Calculated properties

[ωB97M-V//ωB97X-D3(BJ)] the gas-phase dissociation Cu(allyl)2⁺ → Cu(allyl) + allyl⁺ (remark: not checked against measurements): fragmentation energy at 0 K = 3.57 eV
[r2SCAN + harmonic transition-state theory] near-interface N dangling bond back-bonded to three Ga atoms in Al2SiO5/GaN(0001), 1.0 Å into the GaN from interface 2, the N face, (000-1), of GaN against Al2SiO5, total charge 0, reaction: N• + H2 → N-H + H (remark: one path at one site in one model; only H's modes are counted; no tunnelling; not checked against measurements): forward kinetic isotope effect, kH/kD, at 125 °C = 2.6, forward kinetic isotope effect, kH/kD, at 400 °C = 2.1, H/D KIE for the reverse step at 125 °C = 2.0, H/D KIE for the reverse step at 400 °C = 1.7
[r2SCAN-D4//ωB97X-D3(BJ)] the gas-phase ligand exchange Ni(acac)2 + BH3 → NiH(acac) + BH2OC(CH3)(CHC(CH3)(O)), acac: acetylacetonate (remark: not checked against measurements; a ground state's spin is unsure): enthalpy of the transition state at 298 K relative to the separated reactants for step 2 of 2 on the triplet pathway = 22.9 kJ/mol
[r2SCAN] Ti substituting for Al at the Σ5 (310)[001] symmetric tilt grain boundary in CsCl-type IrAl, one solute atom per 0.85 nm² (remark: not checked against measurements): lowest segregation energy, referenced to a substitutional site in bulk IrAl (negative values favour segregation) = -0.60 eV
[LDA] rutile TiO2 with 1 In for Ti and 1 interstitial H in 8 formula units, lowest arrangement found, stress-free, space group P1, the ideal rutile cell's axes a ≤ b, single domain at 0 K and fixed strain (remark: the same calculation in r2SCAN+rVV10 missed its lab check; undoped rutile TiO2 comes out much too soft): smallest principal value of the zero-frequency dielectric tensor = 51.1, intermediate principal component of the diagonalized static dielectric tensor = 75.8, largest principal component of the total (electronic + ionic) static dielectric tensor = 113
[HSE06 (partly with r2SCAN force constants) + T-matrix and Boltzmann transport] 4H-SiC, B_C center, 4H polytype, quasi-cubic (k) C site, neutral, 1 unpaired electron, 1e20 defects/cm³, 300 K, relaxation-time approximation (remark: the same calculation in r2SCAN missed its lab check; leaves out scattering by the defect's spin or reorientation; rough, as its electronic state depends on the k-points; the force constants are rough): frequency below which phonons carry 50% of the heat = 2.7 THz, phonon mean free path Λ corresponding to a normalized cumulative thermal conductivity of 50% = 1000 nm
[one-shot HSE06 on r2SCAN+rVV10 orbitals and geometries] free-standing (0001) film of 4 cation layers cut from layered hexagonal (P63/mmc) GaN, hkl relative to a 3.3 Å × 3.3 Å × 4.7 Å cell, unpassivated (remark: this method missed its lab check; the k-mesh can miss a band edge): ionization energy from the bulk VBM at the surface with the higher vacuum level = 5.49 eV, IP (bulk VBM, lower-vacuum-level side) = 5.46 eV
[PBEsol ΔSCF on r2SCAN+rVV10 geometries] adsorbate-free Ir(111), O atom (bonded to 3 Ir of the surface) of reacted O3 (split into O2 (on Ir) and O (on Ir)), 0.98 nm⁻² coverage (remark: other products may be lower): O 1s core-electron binding energy (CEBE) from EF on a scale anchored to one measured line = 530.52 eV